DFT results

α-aluminium, silicon substitutional (Si$_{Al}$), substitution level 1/27 | PBE | D(E) averaged from about 0.4 eV below to about 0.4 eV above E$_F$: 0.427 states/eV per atom
BaCd$_2$CTe(11$\bar{2}$0) (P3m1), thickness t = 4.4 Å | r2SCAN | electron affinity: 2.61 eV